DFT results

- clean Ru(0001) surface, tris(acetylacetonato)rhodium adsorbed on a full inhibitor layer of (dimethylamino)trimethylsilane (bound by SiMe3(NMe2) → SiC5H14N* + ½ H2; 1.9 per nm²), simulation cell cross-section 1.57 nm²: r2SCAN+rVV10 d(C_mol···H_inh), shortest 2.47 Å, Δz of the precursor's Rh from the undisturbed layer's top heavy atom, positive above it 2.8 Å, net molecular charge in the adsorbed state (Bader partitioning) -0.01 e
- clean Cu(111) surface, dimethylbis(methylcyclopentadienyl)hafnium adsorbed on a full inhibitor layer of aniline (bound by aniline → C6H6N* + ½ H2; 5.4 per nm²), simulation cell cross-section 1.48 nm²: r2SCAN+rVV10 d(C_mol···H_inh), shortest 2.64 Å, Δz of the precursor's Hf from the undisturbed layer's top heavy atom, positive above it 4.6 Å, net molecular charge in the adsorbed state (Bader partitioning) -0.01 e